Computed values

r²SCAN+rVV10 run on CaLu2ZrSeS5 in Cm, anion: S finished: ΔE_hydrolysis (to H2S) = -0.98 eV per H₂O